Calculated properties

Q: What does DFT (PBEsol) give for the (1 1 0) surface plane of CoMnB4 (Pmm2) (7.1 Å thin film)?
A: The near-Fermi-level density of states (DOS, window half-width ≈ 0.2 eV) is 0.426 states/eV per atom.

Q: What does DFT (PBEsol) give for the (0 0 1) surface plane of pyrite-type copper disulphide (5.7 Å thin film)?
A: The near-Fermi-level density of states (DOS, window half-width ≈ 0.2 eV) is 0.836 states/eV per atom.

Task: estimate the vdW-DF-cx result for the (11-20) surface plane of copper indium oxide (R3m) (5.2 Å thin film).
Answer: near-Fermi-level density of states (DOS, window half-width ≈ 0.2 eV) 0.781 states/eV per atom

Q: What does r2SCAN meta-GGA give for the (1 1 0) surface plane of TaTiSi4 (F222) (4.1 Å thin film) (remark: doubtful)?
A: The near-Fermi-level density of states (DOS, window half-width ≈ 0.2 eV) is 0.626 states/eV per atom.

Task: estimate the DFT (PBEsol) result for the (10-10) surface plane of ReNbSi (P-62m) (17.7 Å thin film).
Answer: near-Fermi-level density of states (DOS, window half-width ≈ 0.2 eV) 0.566 states/eV per atom

Q: What does DFT (PBEsol) give for the (1 1 0) surface plane of Al5Cu3Ru2 (C2/m) (7.9 Å thin film)?
A: The near-Fermi-level density of states (DOS, window half-width ≈ 0.2 eV) is 0.372 states/eV per atom.

Task: estimate the r2SCAN meta-GGA result for ordered Ta0.5Nb0.5C (P-6m2).
Answer: near-Fermi-level density of states (DOS, window half-width ≈ 0.2 eV) 0.753 states/eV per atom and mean Fermi velocity ⟨v_F⟩ 3.576 10⁵ m/s

Q: What does r2SCAN+rVV10 give for InGaTe2 (R-3m)?
A: The near-Fermi-level density of states (DOS, window half-width ≈ 0.2 eV) is 0.422 states/eV per atom and the mean Fermi velocity ⟨v_F⟩ is 8.715 10⁵ m/s.

Q: What does r2SCAN meta-GGA give for the (1 0 0) surface plane of PtHfGe2 (Pmn21) (7.6 Å thin film)?
A: The near-Fermi-level density of states (DOS, window half-width ≈ 0.2 eV) is 0.576 states/eV per atom.

Q: What does WC give for the (1 1 1) surface plane of fcc metallic silver (7.2 Å thin film) (remark: doubtful)?
A: The near-Fermi-level density of states (DOS, window half-width ≈ 0.2 eV) is 0.310 states/eV per atom.

Task: estimate the DFT (PBE) result for the (1 1 1) surface plane of MnCo3 (Pm-3m) (5.9 Å thin film) (remark: doubtful).
Answer: near-Fermi-level density of states (DOS, window half-width ≈ 0.2 eV) 1.750 states/eV per atom

Task: estimate the DFT-LDA result for the (0001) surface of hcp Tb (P63/mmc) (5.6 Å film).
Answer: near-Fermi-level density of states (DOS, window half-width ≈ 0.2 eV) 9.776 states/eV per atom, spin polarisation near the Fermi level -79.16 % and maximum spin magnetic moment on a single atom 5.919 Bohr magnetons

Q: What does DFT (PBEsol) give for titanium monosilicide (Cmmm)?
A: The near-Fermi-level density of states (DOS, window half-width ≈ 0.2 eV) is 0.542 states/eV per atom and the mean Fermi velocity ⟨v_F⟩ is 4.386 10⁵ m/s.

Q: What does DFT (PBEsol) give for the (110) surface of rock-salt ScBi (Fm-3m) (6.3 Å film)?
A: The near-Fermi-level density of states (DOS, window half-width ≈ 0.2 eV) is 0.652 states/eV per atom.

Q: What does DFT-LDA give for the (0 0 1) surface plane of Mo2W (Fmmm) (20.0 Å thin film)?
A: The near-Fermi-level density of states (DOS, window half-width ≈ 0.2 eV) is 0.693 states/eV per atom.

Q: What does DFT (PBEsol) give for NiCeAs (P63/mmc) (remark: doubtful)?
A: The near-Fermi-level density of states (DOS, window half-width ≈ 0.2 eV) is 1.672 states/eV per atom and the spin polarisation near the Fermi level is 55.06 %.

Q: What does PBE+D3 give for an isolated sheet of InAuSe2 (R3m) (1L)?
A: The near-Fermi-level density of states (DOS, window half-width ≈ 0.2 eV) is 0.088 states/eV per atom.

Task: estimate the PW91 result for the (0 0 1) surface plane of B20 nickel monosilicide (P213) (6.7 Å thin film) (remark: doubtful: the average over energy may be far from the value at the Fermi level itself, and can even change the other way).
Answer: near-Fermi-level density of states (DOS, window half-width ≈ 0.2 eV) 0.386 states/eV per atom

Task: estimate the DFT-LDA result for L10 AuPd (remark: doubtful).
Answer: near-Fermi-level density of states (DOS, window half-width ≈ 0.2 eV) 0.646 states/eV per atom

Task: estimate the rVV10 result for the (010) surface of HfZrTiN3 (Imm2) (8.9 Å film).
Answer: near-Fermi-level density of states (DOS, window half-width ≈ 0.2 eV) 0.492 states/eV per atom

Q: What does PBE+D3(BJ) give for an isolated sheet of cupric selenide (P4/nmm) (2-layer)?
A: The near-Fermi-level density of states (DOS, window half-width ≈ 0.2 eV) is 0.739 states/eV per atom.

Q: What does DFT (PBEsol) give for the (0 1 0) surface plane of FeCo (Cmmm) (8.0 Å thin film)?
A: The near-Fermi-level density of states (DOS, window half-width ≈ 0.2 eV) is 0.936 states/eV per atom, the spin polarisation near the Fermi level is -64.98 % and the maximum spin magnetic moment on a single atom is 2.808 Bohr magnetons.

Task: estimate the r2SCAN meta-GGA result for a (110)-oriented slab of copper (~11 Å thick, outermost Cu replaced by Sb).
Answer: near-Fermi-level density of states (DOS, window half-width ≈ 0.2 eV) 0.289 states/eV per atom

Q: What does DFT (PBE) give for the (100) surface of HfTiCSi (Pmn21) (4.6 Å film)?
A: The near-Fermi-level density of states (DOS, window half-width ≈ 0.2 eV) is 0.602 states/eV per atom.

Q: What does DFT (PBE) give for the (1 1 1) surface plane of β-Pd3Mg (Pm-3m) (6.8 Å thin film)?
A: The near-Fermi-level density of states (DOS, window half-width ≈ 0.2 eV) is 1.132 states/eV per atom.

Task: estimate the DFT (PBE) result for the (100) surface of FeNiB2 (Pmn21) (4.6 Å film) (remark: doubtful).
Answer: near-Fermi-level density of states (DOS, window half-width ≈ 0.2 eV) 0.517 states/eV per atom

Task: estimate the DFT (PBEsol) result for Pt2GeSi (P21/m).
Answer: near-Fermi-level density of states (DOS, window half-width ≈ 0.2 eV) 0.263 states/eV per atom

Q: What does r2SCAN meta-GGA give for Al2Ru4NbTi (R-3m)?
A: The near-Fermi-level density of states (DOS, window half-width ≈ 0.2 eV) is 0.531 states/eV per atom.

Task: estimate the r2SCAN meta-GGA result for the (10-10) surface plane of NiCo2Si6 (P-3m1) (6.6 Å thin film).
Answer: near-Fermi-level density of states (DOS, window half-width ≈ 0.2 eV) 0.473 states/eV per atom

Q: What does r2SCAN+D3(BJ) give for an isolated sheet of MoTaS4 (C2/m) (2-layer)?
A: The near-Fermi-level density of states (DOS, window half-width ≈ 0.2 eV) is 0.400 states/eV per atom.

Q: What does BLYP give for hexagonal NiSe (P63/mmc)?
A: The near-Fermi-level density of states (DOS, window half-width ≈ 0.2 eV) is 0.772 states/eV per atom and the mean Fermi velocity ⟨v_F⟩ is 3.423 10⁵ m/s.

Q: What does DFT (PBE) give for the (0001) surface plane of corundum-type dititanium trioxide (R-3c) (7.0 Å thin film)?
A: The near-Fermi-level density of states (DOS, window half-width ≈ 0.2 eV) is 1.262 states/eV per atom.